Computed values

## unsupported (101) nanosheet comprising 3 cationic layers of orthorhombic Pbcn-ZrO$_2$, hkl relative to a 5.0 Å × 5.6 Å × 5.2 Å cell, unpassivated
r2SCAN+rVV10 results
remark: not checked against measurements; the Pbcn crystal isn't quite a minimum; the film left that phase as it relaxed, and what it became depends on the search
effective co-ordination number of cation layer 1, counting inwards from the face whose vacuum level is higher: 4.0
effective co-ordination number of cation layer 2, counting inwards from the face whose vacuum level is higher: 5.6
effective co-ordination number of cation layer 3, counting inwards from the face whose vacuum level is higher: 5.4

## a free-standing (100) film of 6 cation layers cut from monoclinic (P21/c) Hf0.5Zr0.5O2, Hf and Zr in alternate planes, bare
r2SCAN+rVV10 results
remark: not checked against measurements
ECN of cation layer 1 from each surface, averaged over the two sides: 5.2
ECN of cation layer 2 from each surface, averaged over the two sides: 6.7
ECN of cation layer 3 from each surface, averaged over the two sides: 6.8